Computed values

| Formula | System | Functional | Remark | CBM depth below vacuum [eV] |
|---|---|---|---|---|
| BiSbSeTe2 | two-dimensional structure, +3.2% uniaxial strain in its plane, at right angles to a shortest lattice vector | HSE06@PBE | doubtful | 4.6 |
| cadmium iodide | two-dimensional structure, +3% biaxial strain in its plane | r2SCAN | - | 3.9 |
| bismuth bromide | two-dimensional structure | PBEsol | - | 4.2 |
| CaSnO2 | two-dimensional structure | PBEsol | - | 1.8 |
| cadmium fluoride | two-dimensional structure, +1% biaxial strain in its plane | PW91 | - | 5.0 |
| ZrPtS2Se2 | two-dimensional structure | PBE | doubtful | 5.2 |
| MoSeTe | sheet | PBEsol | doubtful | 4.1 |
| W2Se3S | two-dimensional structure | optB88-vdW | doubtful | 3.6 |
| Sn2PtSSe5 | two-dimensional structure, +1.5% biaxial strain in its plane | PBE | doubtful | 4.6 |
| Zr2TiSe6 | two-dimensional structure | PBE | - | 5.4 |
| InGaS2 | sheet | HSE06@PBE | doubtful | 3.8 |
| LaYGeI2 | two-dimensional structure, +0.75% biaxial strain in its plane | PW91+SOC | doubtful | 4.5 |
| MgI2 | sheet, +1.6% uniaxial strain in its plane, at right angles to a shortest lattice vector | PBE+D3(BJ) | - | 2.8 |
| lead(II) oxide | two-dimensional structure, -1% biaxial strain in its plane | LDA | - | 2.3 |
| Zr2SnPtSe8 | sheet, +1.6% uniaxial strain along a shortest lattice vector, other dimensions held | LDA | - | 5.4 |
| hafnium diselenide | two-dimensional structure | r2SCAN | - | 4.9 |
| BiGaSeTe2 | two-dimensional structure | r2SCAN | - | 4.4 |
| gallium telluride | two-dimensional structure | PBEsol | - | 3.8 |
| WMoS2Te2 | two-dimensional structure, +4.8% biaxial strain in its plane | rev-vdW-DF2 | - | 4.5 |
| CdMgCl4 | two-dimensional structure, +0.8% biaxial strain in its plane | PBE+D3(BJ) | - | 3.8 |
| Mn2PSbS6 | sheet | PBE | doubtful | 4.8 |
| WSSe | sheet | PBEsol | - | 3.6 |
| InGaTe2 | two-dimensional structure | PBEsol | doubtful | 4.0 |
| Mo2SSe3 | sheet, +3% uniaxial strain along a shortest lattice vector | HSE06@PBE | doubtful | 3.4 |